| Crystal | Space group | Theory | Result |
|---|---|---|---|
| Ag$_2$NpBr$_5$ | P1, No. 1 | HSE06 | calculated lowest direct bandgap 3.09 eV |
| C$_{11}$H$_{12}$Cl$_2$N$_2$OS | P$\bar{1}$, No. 2 | HSE06 | calculated lowest direct bandgap 4.16 eV; calculated band-gap energy (incl. SOC) 4.13 eV |
| LiBrO$_4$·H$_2$O | C2/c, No. 15 | HSE06 | calculated lowest direct bandgap 5.67 eV; calculated band-gap energy (incl. SOC) 5.67 eV |
| TlHgAlF$_6$ | Imma, No. 74 | HSE06 | calculated lowest direct bandgap 4.37 eV; calculated band-gap energy (incl. SOC) 4.26 eV; calculated min. direct gap (incl. SOC) 4.34 eV |
| Fr$_2$LiLuCl$_6$ | Fm$\bar{3}$m, No. 225 | HSE06 | calculated lowest direct bandgap 6.77 eV; calculated band-gap energy (incl. SOC) 6.63 eV; calculated min. direct gap (incl. SOC) 6.63 eV |
| Li$_3$AgS$_2$ | Ibam, No. 72 | HSE06 | calculated lowest direct bandgap 3.18 eV; calculated band-gap energy (incl. SOC) 3.16 eV |
| TlSrFe$_2$Br$_8$ | P1, No. 1 | HSE06 | calculated lowest direct bandgap 2.21 eV; calculated band-gap energy (incl. SOC) 1.46 eV |
| YHBr2 | R3m | r²SCAN+rVV10 | calculated lowest direct bandgap 4.10 eV |